First-principles data

[LDA] Ca7Pt3 (P63mc): modulus of rigidity (G) = 12 GPa, elastic modulus = 33 GPa
[r2SCAN] Ca4HfO6 (#167): modulus of rigidity (G) = 47 GPa, elastic modulus = 122 GPa
[r2SCAN] LiGeTaWO8 (#113): modulus of rigidity (G) = 79 GPa, elastic modulus = 197 GPa
[r2SCAN] Rb4Tl2PbHg8CdS16 (#22): modulus of rigidity (G) = 10 GPa, elastic modulus = 26 GPa
[r2SCAN] HfNb2O6 (P42/mnm): modulus of rigidity (G) = 98 GPa, elastic modulus = 258 GPa
[r2SCAN] CrRh2 (#194): modulus of rigidity (G) = 116 GPa, elastic modulus = 296 GPa
[r2SCAN] KNH2 (P21/m): modulus of rigidity (G) = 11 GPa, elastic modulus = 27 GPa
[r²SCAN+rVV10] rutile-type ZrO2 (#136): modulus of rigidity (G) = 99 GPa, elastic modulus = 257 GPa [measured: ZrO2 (monoclinic, P21/c): shear modulus 97 GPa (polycrystal, extrapolated to zero porosity); ZrO2 (phase not stated): Young's modulus 200 GPa (structural ceramic)]
[PBEsol] Ti4SiB7 (Cmcm): modulus of rigidity (G) = 226 GPa, elastic modulus = 518 GPa
[r²SCAN+U] Li2MgMnSc2O6 (#70): modulus of rigidity (G) = 90 GPa, elastic modulus = 222 GPa
[r2SCAN] Hf2ZrO6 (P21/c): modulus of rigidity (G) = 99 GPa, elastic modulus = 255 GPa
[r2SCAN] Hf4Fe4Ge7 (#139): modulus of rigidity (G) = 90 GPa, elastic modulus = 223 GPa
[r2SCAN] Cs2MgBr4 (#139): modulus of rigidity (G) = 7 GPa, elastic modulus = 19 GPa
[r²SCAN+rVV10] KLi11Au6Sn6 (#164): modulus of rigidity (G) = 20 GPa, elastic modulus = 53 GPa
[r²SCAN+rVV10] Li12Ca6PbSi5S24 (#16): modulus of rigidity (G) = 24 GPa, elastic modulus = 61 GPa
[r²SCAN+rVV10] GaTi2VO8 (#51): modulus of rigidity (G) = 93 GPa, elastic modulus = 238 GPa
[r2SCAN] SrCu7O12 (#204): modulus of rigidity (G) = 77 GPa, elastic modulus = 205 GPa
[PBEsol] Pd2HfGa (#194): modulus of rigidity (G) = 58 GPa, elastic modulus = 156 GPa
[r²SCAN+U] Fe11Ti(PO4)8 (P1): modulus of rigidity (G) = 43 GPa, elastic modulus = 111 GPa
[r2SCAN] LaCoGa (P4/nmm): modulus of rigidity (G) = 28 GPa, elastic modulus = 72 GPa
[r2SCAN] BaGa4O7 (P-31c): modulus of rigidity (G) = 71 GPa, elastic modulus = 184 GPa
[PBEsol] Mg5Rh2Pt4Sn (#123): modulus of rigidity (G) = 63 GPa, elastic modulus = 164 GPa
[r2SCAN] Nb4V3C6 (#146): modulus of rigidity (G) = 166 GPa, elastic modulus = 405 GPa
[r2SCAN] La8Sc7HfO24 (#2): modulus of rigidity (G) = 82 GPa, elastic modulus = 211 GPa
[r2SCAN] Th3Cu3Sb4 (#220): modulus of rigidity (G) = 31 GPa, elastic modulus = 83 GPa
[r²SCAN+rVV10] Cs3In2B4N4 (#156): modulus of rigidity (G) = 19 GPa, elastic modulus = 46 GPa
[r²SCAN+U] 2H-BaNiO3 (#194): modulus of rigidity (G) = 30 GPa, elastic modulus = 81 GPa
[r²SCAN+rVV10] Ca8MgCd3As4Te6 (#6): modulus of rigidity (G) = 31 GPa, elastic modulus = 76 GPa
[r²SCAN+rVV10] Zn4SeS3 (P-43m): modulus of rigidity (G) = 34 GPa, elastic modulus = 88 GPa
[r²SCAN+U+rVV10] Li2CuO2 (#71): modulus of rigidity (G) = 50 GPa, elastic modulus = 130 GPa
[r2SCAN] Li10Mg3Zn7N10 (P-4m2): modulus of rigidity (G) = 94 GPa, elastic modulus = 224 GPa
[r2SCAN] GdTiTaO6 (#14): modulus of rigidity (G) = 81 GPa, elastic modulus = 210 GPa